| crystal | symmetry | functional | bulk modulus B0 [GPa] | lab value |
|---|---|---|---|---|
| InB₃N₄ | P4̄3m | PET-OMat-S (machine-learned potential) | 254 | - |
| TaVN | P3m1 | GGA-PBEsol | 266 | - |
| AgAl3 | Pm-3m | GGA-PBEsol | 92 | - |
| rock-salt RbF | Fm-3m | GGA-PBEsol | 30 | bulk modulus 26.68 GPa (298 K, isothermal) |